Calculated properties

NiIrCl₆ [P3̄1c]
functional: r2SCAN+U+rVV10
electrons per atom (filled shells, Ni 3d): 8.3
band centre from the Fermi level (filled shells, Ni 3d): -3.72 eV
electrons per atom (filled shells, Ir 5d): 7.1
band centre from the Fermi level (filled shells, Ir 5d): -3.04 eV
electrons per atom (filled shells, Cl 3p): 5.3
band centre from the Fermi level (filled shells, Cl 3p): -3.00 eV

GdBi₂O₄F [P4/mmm]
functional: r2SCAN
electrons per atom (filled shells, Gd 5d): 1.1
band centre from the valence band top (filled shells, Gd 5d): -2.99 eV
electrons per atom (filled shells, Gd 4f): 7.1
band centre from the valence band top (filled shells, Gd 4f): -2.22 eV
electrons per atom (filled shells, Bi 6s): 1.7
band centre from the valence band top (filled shells, Bi 6s): -8.29 eV

KScGeSe₃ [P2₁/m]
functional: r2SCAN+rVV10
electrons per atom (filled shells, K 3p): 6.0
band centre from the valence band top (filled shells, K 3p): -14.24 eV
electrons per atom (filled shells, Sc 3d): 1.6
electrons per atom (filled shells, Ge 4s): 1.6
band centre from the valence band top (filled shells, Ge 4s): -7.58 eV
electrons per atom (filled shells, Ge 4p): 2.2

Rb₂Pt(OH)₆ [P3̄]
functional: r2SCAN+rVV10
electrons per atom (filled shells, H 1s): 0.3
band centre from the valence band top (filled shells, H 1s): -6.09 eV

FeIr₅ [Amm2]
functional: r2SCAN
electrons per atom (filled shells, Fe 3d): 6.5
band centre from the Fermi level (filled shells, Fe 3d): -3.45 eV
electrons per atom (filled shells, Ir 5d): 7.9
band centre from the Fermi level (filled shells, Ir 5d): -3.97 eV

(NH₄)₂NbCl₆ [Fm3̄m]
functional: r2SCAN+rVV10
electrons per atom (filled shells, Cl 3p): 5.5
band centre from the valence band top (filled shells, Cl 3p): -3.89 eV

Co₅Ga₂As [Pbam]
functional: r2SCAN
electrons per atom (filled shells, As 4s): 1.5
band centre from the Fermi level (filled shells, As 4s): -12.78 eV
electrons per atom (filled shells, As 4p): 3.6
band centre from the Fermi level (filled shells, As 4p): -5.55 eV

Pd3AgBi [P21/m]
functional: r2SCAN
electrons per atom (filled shells, Bi 6p): 3.1
band centre from the Fermi level (filled shells, Bi 6p): -4.12 eV